Simulation summary

According to r2SCAN+rVV10, SOCl2 adsorbed on bare Mo(110) (coverage 0.89 per nm², reacted: split into S (on Mo), O (on Mo) and 2 × Cl (on Mo), 1 S-O and 2 S-Cl bonds opened) has a shortest S-Mo bond length between adsorbate and surface of 2.39 Å, a shortest Cl-Mo bond length between adsorbate and surface of 2.50 Å and a shortest O-Mo bond length between adsorbate and surface of 2.01 Å.